Calculated properties

## unsupported 6-cation-layer (100) slab cleaved from ferroelectric o-HfO₂ (Pca21), polar axis along c, 1 HF adsorbed on each surface per 25 Å² cell
HSE06 on r²SCAN+rVV10 geometries results
remark: not checked against measurements
surface energy γ (mean of both faces, relative to the crystal and free HF at 0 K): 0.12 J/m2
E_rel w.r.t. monoclinic P21/c bulk and HF(g) at 0 K: 103.6 meV per cation
energy of the parent bulk crystal relative to the bulk monoclinic (P21/c) phase: 72.4 meV per cation
adsorption energy per HF relative to the bare film (negative if favorable): -2.217 eV

## slab model of the tetragonal ZrO₂ (001) surface (P42/nmc, free-standing, 6 cation layers), O exchanged for NH on both surfaces at 1 per 26 Å² each, indexed to lattice parameters 3.6, 3.6 and 5.2 Å
PBEsol on r²SCAN+rVV10 geometries results
remark: not checked against measurements
surface energy γ (mean of both faces, relative to the crystal and free NH3 and H2O at 0 K): 1.99 J/m2
E_rel w.r.t. bulk monoclinic P21/c, NH₃(g) and H₂O(g) at 0 K: 614.4 meV per cation
energy of the parent bulk crystal relative to the bulk monoclinic (P21/c) phase: 78.7 meV per cation
formation energy per NH replacing one O of the pristine slab, using NH₃ and producing H₂O (negative if favorable): 1.031 eV

## free-standing (001) slab of nonpolar orthorhombic (Pbcn) Hf₀.₅Zr₀.₅O₂ with 6 cation layers, indexing cell: 5.0 × 5.7 × 5.2 Å, cation order: alternating Hf/Zr planes, H₂O coverage: 1 per 28 Å² cell on each face
LDA on r²SCAN+rVV10 geometries results
remark: the same calculation in r2SCAN+rVV10 missed its lab check
surface energy γ (mean of both faces, relative to the crystal and free H2O at 0 K): 0.61 J/m2
adsorption energy per H₂O relative to the bare film (negative if favorable): -2.088 eV